Ge2BiSbSe5 (space group Cm) by r2SCAN meta-GGA => mean atomic volume 27.6 Å^3/atom
Y2C (space group Cmcm) by r2SCAN meta-GGA => D_calc 4.456 g/cc, mean distance to the closest neighbouring atom 2.439 Å, cell length a 3.572 Å, b lattice parameter 15.49 Å, lattice parameter c 5.112 Å, min. NN distance for Y 2.410 Å
ZrSHCl (space group No. 160), uniaxially strained by +2.4% along [1-100] by rVV10 => mean atomic volume 17.5 Å^3/atom
Al3Y (space group No. 221), with the lattice vectors of Mg3Y by HSE06 hybrid DFT (remark: doubtful) => ⟨vF⟩ 4.771 10⁵ m/s
CaZnSn (space group No. 194), with the lattice vectors of BaZnSn by r2SCAN+SOC => calculated band-gap energy 0.00 eV
V2TiSiC4 (space group No. 156) by GFN1-xTB (tight binding) => lowest ω_opt(Γ) (< 0 if imaginary) 76.00 cm^-1
Ta6GaSb (space group No. 200) by r2SCAN meta-GGA => calculated band-gap energy 0.00 eV
YbNi4Cd (space group No. 216) by r2SCAN+SOC => density of electronic states g(E) within roughly 0.2 eV on either side of the Fermi level 2.851 states/eV per atom
Sr3Ga3Ge2SbO14 (space group No. 150) by r2SCAN meta-GGA (remark: doubtful) => directional harmonic mean hole mass ⟨1/mh*⟩⁻¹ 5.104 m₀
BAlNAs (space group No. 160) by HSE06 hybrid DFT => calculated band-gap energy 0.00 eV
silicon (space group No. 12), at 2 gigapascals by EV93 => calculated minimum direct band gap 0.749 eV [observed: Si (phase not stated) at ambient pressure: smallest direct gap = 3.4 eV (4.2 K, at Γ point)]
Li2TlGaTe4 (space group No. 82), uniaxially strained by +1% along [001] by PET-OMat-S (machine-learned potential) => mean atomic volume 33.2 Å^3/atom
Au4BrCl3 (space group No. 38) by DFT (PBEsol) => D_calc 7.357 g/cc, mean distance to the closest neighbouring atom 2.356 Å, cell length a 4.438 Å, b lattice parameter 9.640 Å, average distance from the Au site to its 4 nearest neighbors 2.680 Å
Pb2Cd2S3Te (space group No. 6) by HSE06 hybrid DFT => ΔHf -0.52 eV/atom
VPbO2 (space group R-3m) by HISS => calculated band-gap energy 0.00 eV
HgAlTlSnBr4 (space group Cm) by SG4 => ΔHf -0.55 eV/atom